scission of surface-bound CHCO into surface-bound CH and CO on the Al/Ru termination of RuAl(110)
functional: rev-vdW-DF2
remark: this method missed its lab check
activation barrier from the adsorbed reactant: 0.40 eV

reaction Sc(MeCp)3* → Sc(cyclo[C(CH2)CHCHCHCH])(MeCp)2* + H* on Al/Sc-terminated Al3Sc(111) precovered with 2.0 (MeCp) per nm², 2.03 nm² cell
functional: r2SCAN+rVV10//rev-vdW-DF2
remark: the same calculation in rev-vdW-DF2 missed its lab check on clean surfaces' barriers; the surface itself rearranges
activation barrier from the adsorbed reactant: 1.05 eV
energy of the transition state less that on the clean surface, both relative to the gas: 0.38 eV

bond scission in SiH3N(CH3)2* to give N(CH3)2* and SiH3* on Si-terminated NbSi2(10-12) with a pre-existing Br adlayer of 6.5 atoms per nm², 1.53 nm² cell
functional: rev-vdW-DF2
remark: this method missed its lab check on clean surfaces' barriers; the surface itself rearranges
activation barrier from the adsorbed reactant: 1.79 eV
energy of the transition state relative to the gas-phase reactant: 1.38 eV

reaction NiCp(NO)* → Ni(cyclo[CCHCHCHCH])(NO)* + H* on Ni-terminated δ-Ni2Si(100) (axes b < a < c) precovered with 7.6 H per nm², 1.05 nm² cell
functional: rev-vdW-DF2
remark: this method missed its lab check on clean surfaces' barriers; the layer rearranges into a higher form than its reference, and a lower one may exist; the barrier may be too high, as the path starts above the reactants' lowest state
activation barrier from the adsorbed reactant: 1.73 eV